Simulation summary

HSE gives CaSc$_{2}$O$_{4}$ in #227 a calculated electronic band gap of 5.58 eV.
evGW@r2SCAN gives Cs$_{2}$NiTeO$_{6}$ in #164 (at 12 GPa) a calculated electronic band gap of 4.93 eV.